First-principles data

compound; space group; case; method; remark; result
C; #227; migration of the Cu interstitial, path: the lowest for long-range travel, charge 0; r2SCAN meta-GGA; "a rival form or path lies close; this method missed its lab check"; "migration volume (positive if pressure raises the barrier) -1.0 Å³; slope of the migration barrier with tensile biaxial strain in the (001) plane (minimum over orientations) 38 meV/%; slope of the migration barrier with tensile biaxial strain in the (001) plane (maximum over orientations) 59 meV/%; slope of the migration barrier with tensile strain under uniaxial stress along [110] (minimum over orientations) -176 meV/%; slope of the migration barrier with tensile strain under uniaxial stress along [110] (maximum over orientations) 214 meV/%"
o-Hf₀.₅Zr₀.₅O₂ (Pca2₁, polar); -; biaxially strained (+1%) (101) film, one Hf₁₆Zr₁₆O₆₄ special quasi-random supercell, monodomain state, direction 1 the long axis and direction 3 the polar axis, with P measured from fluorite; r²SCAN+rVV10; not checked against measurements; "piezoelectric constant e33 -1.47 C/m²; piezoelectric constant e31 -1.84 C/m²; piezoelectric constant e32 -1.59 C/m²; piezoelectric constant e15 -0.26 C/m²; piezoelectric constant e24 0.71 C/m²"